Mn at the (20-21)[1-210] symmetric tilt grain boundary in hcp Ru, one solute atom per 0.72 nm²
functional: RPBE
remark: the same calculation in r2SCAN missed its lab check
ΔE$_{seg}$ for the most stable segregation site, bulk Ru substitutional reference (negative = attractive): -0.22 eV